oxidation of the Ge-Si bond in the SiGe cluster model Ge(OH)3-SiH3 by aqueous peracetic acid, extra explicit H2O: 3, etchant: 1 mol/L, reaction type: multistep oxidation / ωB97M-V/C-PCM//B3LYP-D4 (remark: this method missed its lab check; the change with temperature is unreliable; ωB97M-V's barriers for Ge and SiGe are far above those from measured etch rates) / log10 of the Eyring rate constant per bond (s⁻¹) at 80 °C and 1 M etchant -0.2
H3O⁺-promoted hydrolysis of the Si–N bond of the Si3N4 model cluster Si(NH2)2F-NHSiH3 in water, 6 additional explicit H₂O, etchant at 1 mol L⁻¹, associative reaction path / ωB97M-V/C-PCM//B3LYP-D4 (remark: this method missed its lab check; the change with temperature is unreliable; probably overstates the barrier, as another protonated group would leave first; ωB97M-V's Si-N barriers are far below those from measured etch rates) / log10 of the Eyring rate constant per bond (s⁻¹) at 80 °C and 1 M etchant 5.8 / log10 of the Eyring rate constant per bond (s⁻¹) at 160 °C and 1 M etchant 6.9